compound, case, method, lowest Wiberg bond order from Re to the ligand's O, highest Wiberg bond order from Re to the ligand's O, lowest Wiberg bond order from Re to oxo, highest Wiberg bond order from Re to oxo
aqueous [ReO3(O2)]⁻ ion, "roughly trigonal bipyramidal, singlet, ligand bound by 2 O; ligand, in any protonation state: peroxide", ωB97M-V/SMD//B3LYP-D4 with no outer waters, 0.55, 0.62, 1.41, 1.48